First-principles data

We ran r²SCAN on TiW3 (Fm-3m) (at 600 K) and found that its median free path of the heat carriers is 92 nm, its v_median of heat-carrying phonons is 2.6 km s⁻¹ and its median relaxation time of heat-carrying phonons is 35 ps.